DFT results

Within r²SCAN, orthorhombic MgAl in Cmmm (at the lattice parameters of MgZn) is found to have a calculated band gap of 0.00 eV. Experiment gives unstrained MgAl (phase not stated) a band gap of 0 eV (metallic, no gap). tetragonal IrPdGe4 in P4/mmm (at the lattice parameters of IrNiGe4) was studied in PBEsol, where its calculated band gap equals 0.00 eV. Within vdW-DF3-opt1, cubic SrTiIrGa in F-43m is found to have a calculated band gap of 0.40 eV. Within mBEEF, cubic MnRuPtAl in F-43m is found to have a calculated band gap of 0.00 eV.